First-principles data

Calculations on Sc2AgSn in Fm-3m, #225 with r²SCAN yield a near-Fermi-level density of states (DOS, window half-width ≈ 0.2 eV) of 1.017 states/eV per atom, an average v_F of 2.016 10⁵ m/s, an intraband plasma frequency ω_p (isotropic average) of 2.483 eV and a bulk resistivity × MFP, directional mean of 17.81 10⁻¹⁶ Ω m².

Calculations on MgIn2SnAs4 in I-42m, #121 (ε_biax = +1.5% in the (001) plane, all other strains zero) with HSE yield a calculated E_gap of 0.64 eV.

With SevenNet-l3i5 (machine-learned potential), we obtain for CaLuSe2 in R-3m, #166 an average volume per atom of 24.1 Å3/atom.

Calculations on RbSiH2 in C2 (+2% biaxial strain in the (100) plane, other dimensions held) with HSE03 yield a calculated E_gap of 2.64 eV.

Calculations on LaNiC2 in Amm2, #38 with GGA-PBEsol yield an average volume per atom of 13.5 Å3/atom.

With r2SCAN+D3(BJ)-ATM, we obtain for Zn2AlGa3O8 in R-3m, #166 a static dielectric constant κ of 9.9.

Calculations on Ba5Bi2OTe in P4/mmm, #123 with SCAN0 yield a calculated E_gap of 1.75 eV.

Calculations on MgCd2Se3 in Cc, #9 with LDA yield a formation energy from the elements of -0.77 eV per atom.